Calculations on a (110) slab of RuCuAl2 (P4/mmm, #123) (film 4.3 angstroms in thickness) with r2SCAN yield a surface energy of 1.87 J/m^2.
With MACE-MPA-0 (machine-learned potential), we obtain for a (100) slab of MnP-type PtGe (film 11.5 angstroms in thickness) a surface energy of 1.21 J/m^2.